First-principles data

According to transition-state theory on RPBE with r2SCAN+rVV10's prefactor, a single Ru atom adsorbed at an A-type, square-microfaceted step of Au(111) (remark: the same calculation in r2SCAN+rVV10 missed its lab check on barriers; the adatom is metastable, as it's lower once it enters or rearranges the surface) has a step-edge diffusion hop rate per path along the lower side of the step at 25 °C of 69 s⁻¹, a step-edge diffusion hop rate per path along the lower side of the step at 100 °C of 10000 s⁻¹, a step-edge diffusion hop rate per path along the lower side of the step at 250 °C of 3e+06 s⁻¹ and a step-edge diffusion hop rate per path along the lower side of the step at 400 °C of 7e+07 s⁻¹.

According to transition-state theory on RPBE with PBEsol's prefactor, an individual Cu adatom at the Ti(0001) B-step with triangular microfacets (remark: the same calculation in r2SCAN+rVV10 missed its lab check on barriers) has a step-edge diffusion hop rate per path along the lower side of the step at 25 °C of 1.1e+08 s⁻¹, a step-edge diffusion hop rate per path along the lower side of the step at 100 °C of 7.4e+08 s⁻¹, a step-edge diffusion hop rate per path along the lower side of the step at 250 °C of 6.9e+09 s⁻¹ and a step-edge diffusion hop rate per path along the lower side of the step at 400 °C of 2.4e+10 s⁻¹.

According to transition-state theory on PBEsol with r2SCAN+rVV10's prefactor, a single W adatom at a B step (with a triangular microfacet) of Os(0001) (remark: the same calculation in r2SCAN+rVV10 missed its lab check on barriers) has a step-edge diffusion hop rate per path along the lower side of the step at 25 °C of 4.4e-07 s⁻¹, a step-edge diffusion hop rate per path along the lower side of the step at 100 °C of 0.0024 s⁻¹, a step-edge diffusion hop rate per path along the lower side of the step at 250 °C of 44 s⁻¹ and a step-edge diffusion hop rate per path along the lower side of the step at 400 °C of 10000 s⁻¹.

According to transition-state theory on PBEsol with r2SCAN+rVV10's prefactor, a single Ag atom adsorbed at an A-type, square-microfaceted step of Re(0001) (remark: the same calculation in r2SCAN+rVV10 missed its lab check on barriers) has a step-edge diffusion hop rate per path along the lower side of the step at 25 °C of 810000 s⁻¹, a step-edge diffusion hop rate per path along the lower side of the step at 100 °C of 1.7e+07 s⁻¹, a step-edge diffusion hop rate per path along the lower side of the step at 250 °C of 5.6e+08 s⁻¹ and a step-edge diffusion hop rate per path along the lower side of the step at 400 °C of 3.9e+09 s⁻¹.

According to transition-state theory on r2SCAN+rVV10 with PBEsol's prefactor, a single Mo atom adsorbed at an A-type, square-microfaceted step of Zr(0001) (remark: this method missed its lab check on barriers; the slab's magnetism may be an artefact) has a step-edge diffusion hop rate per path along the lower side of the step at 25 °C of 0.00018 s⁻¹, a step-edge diffusion hop rate per path along the lower side of the step at 100 °C of 0.34 s⁻¹, a step-edge diffusion hop rate per path along the lower side of the step at 250 °C of 1900 s⁻¹ and a step-edge diffusion hop rate per path along the lower side of the step at 400 °C of 220000 s⁻¹.

At the transition-state theory on r2SCAN+rVV10 with RPBE's prefactor level, a single Mn adatom at a close-packed step on the Ni(100) surface (remark: this method missed its lab check on barriers) shows a step-edge diffusion hop rate per path along the lower side of the step at 25 °C of 2.1e+06 s⁻¹, a step-edge diffusion hop rate per path along the lower side of the step at 100 °C of 3.7e+07 s⁻¹, a step-edge diffusion hop rate per path along the lower side of the step at 250 °C of 9.6e+08 s⁻¹ and a step-edge diffusion hop rate per path along the lower side of the step at 400 °C of 5.8e+09 s⁻¹.

According to transition-state theory on RPBE with PBEsol's prefactor, a single Cr adatom at a close-packed step of Rh(100) (remark: the same calculation in r2SCAN+rVV10 missed its lab check on barriers; functionals disagree on its spin) has a step-edge diffusion hop rate per path along the lower side of the step at 25 °C of 13000 s⁻¹, a step-edge diffusion hop rate per path along the lower side of the step at 100 °C of 700000 s⁻¹, a step-edge diffusion hop rate per path along the lower side of the step at 250 °C of 6.7e+07 s⁻¹ and a step-edge diffusion hop rate per path along the lower side of the step at 400 °C of 8.4e+08 s⁻¹.

At the transition-state theory on r2SCAN+rVV10 level, a single Mn atom adsorbed at an A-type, square-microfaceted step of Mg(0001) (remark: this method missed its lab check on barriers; the adatom is metastable, as it's lower once it enters or rearranges the surface) shows a step-edge diffusion hop rate per path along the lower side of the step at 25 °C of 3.7e+06 s⁻¹, a step-edge diffusion hop rate per path along the lower side of the step at 100 °C of 5.8e+07 s⁻¹, a step-edge diffusion hop rate per path along the lower side of the step at 250 °C of 1.3e+09 s⁻¹ and a step-edge diffusion hop rate per path along the lower side of the step at 400 °C of 7.3e+09 s⁻¹.

At the transition-state theory on PBEsol with r2SCAN+rVV10's prefactor level, a single Mn atom adsorbed at an A-type, square-microfaceted step of Zn(0001) (remark: the same calculation in r2SCAN+rVV10 missed its lab check on barriers; the adatom is metastable, as it's lower once it enters or rearranges the surface; only a scale, as the barrier is under 3 kT) shows a step-edge diffusion hop rate per path along the lower side of the step at 250 °C of 2.7e+11 s⁻¹ and a step-edge diffusion hop rate per path along the lower side of the step at 400 °C of 4.6e+11 s⁻¹.

At the transition-state theory on RPBE with r2SCAN+rVV10's prefactor level, a single Mn adatom at an A step (with a square microfacet) of Ir(111) (remark: the same calculation in r2SCAN+rVV10 missed its lab check on barriers) shows a step-edge diffusion hop rate per path along the lower side of the step at 25 °C of 1300 s⁻¹, a step-edge diffusion hop rate per path along the lower side of the step at 100 °C of 110000 s⁻¹, a step-edge diffusion hop rate per path along the lower side of the step at 250 °C of 1.7e+07 s⁻¹ and a step-edge diffusion hop rate per path along the lower side of the step at 400 °C of 2.9e+08 s⁻¹.

At the transition-state theory on RPBE with r2SCAN+rVV10's prefactor level, a single Nb adatom at a close-packed step on the W(110) surface (remark: the same calculation in r2SCAN+rVV10 missed its lab check on barriers) shows a step-edge diffusion hop rate per path along the lower side of the step at 25 °C of 8.8 s⁻¹, a step-edge diffusion hop rate per path along the lower side of the step at 100 °C of 1800 s⁻¹, a step-edge diffusion hop rate per path along the lower side of the step at 250 °C of 780000 s⁻¹ and a step-edge diffusion hop rate per path along the lower side of the step at 400 °C of 2.3e+07 s⁻¹.

According to transition-state theory on RPBE with PBEsol's prefactor, a single Al adatom at an A-type step on Al(111) with 50% W in the edge row, at every other site (remark: the same calculation in r2SCAN+rVV10 missed its lab check on barriers; the adatom is metastable, as it's lower once it enters or rearranges the surface; probably depends on the cell's size; the added element's arrangement is assumed) has a step-edge diffusion hop rate per path along the lower side of the step at 25 °C of 13 s⁻¹, a step-edge diffusion hop rate per path along the lower side of the step at 100 °C of 2900 s⁻¹, a step-edge diffusion hop rate per path along the lower side of the step at 250 °C of 1.4e+06 s⁻¹ and a step-edge diffusion hop rate per path along the lower side of the step at 400 °C of 4.3e+07 s⁻¹.

According to transition-state theory on r2SCAN+rVV10 with PBEsol's prefactor, a single Bi adatom at a close-packed step of Ta(110) (remark: this method missed its lab check on barriers; the slab's magnetism may be an artefact) has a step-edge diffusion hop rate per path along the lower side of the step at 25 °C of 1600 s⁻¹, a step-edge diffusion hop rate per path along the lower side of the step at 100 °C of 100000 s⁻¹, a step-edge diffusion hop rate per path along the lower side of the step at 250 °C of 1.2e+07 s⁻¹ and a step-edge diffusion hop rate per path along the lower side of the step at 400 °C of 1.7e+08 s⁻¹.

According to transition-state theory on PBEsol with r2SCAN+rVV10's prefactor, a single Ir adatom at an A step (with a square microfacet) of Ag(111) (remark: the same calculation in r2SCAN+rVV10 missed its lab check on barriers; the adatom is metastable, as it's lower once it enters or rearranges the surface) has a step-edge diffusion hop rate per path along the lower side of the step at 25 °C of 1.9 s⁻¹, a step-edge diffusion hop rate per path along the lower side of the step at 100 °C of 520 s⁻¹, a step-edge diffusion hop rate per path along the lower side of the step at 250 °C of 330000 s⁻¹ and a step-edge diffusion hop rate per path along the lower side of the step at 400 °C of 1.2e+07 s⁻¹.

At the transition-state theory on r2SCAN+rVV10 level, a single Pt adatom at a close-packed step of Pt(100) (remark: this method missed its lab check on barriers; the program warned about an electronic state) shows a step-edge diffusion hop rate per path along the lower side of the step at 25 °C of 2.1 s⁻¹, a step-edge diffusion hop rate per path along the lower side of the step at 100 °C of 580 s⁻¹, a step-edge diffusion hop rate per path along the lower side of the step at 250 °C of 360000 s⁻¹ and a step-edge diffusion hop rate per path along the lower side of the step at 400 °C of 1.3e+07 s⁻¹.

At the transition-state theory on RPBE level, a single Ta adatom at a B step (with a triangular microfacet) of Co(0001) (remark: the same calculation in r2SCAN+rVV10 missed its lab check on barriers) shows a step-edge diffusion hop rate per path along the lower side of the step at 25 °C of 4.5e+06 s⁻¹, a step-edge diffusion hop rate per path along the lower side of the step at 100 °C of 5.7e+07 s⁻¹, a step-edge diffusion hop rate per path along the lower side of the step at 250 °C of 1e+09 s⁻¹ and a step-edge diffusion hop rate per path along the lower side of the step at 400 °C of 5.1e+09 s⁻¹.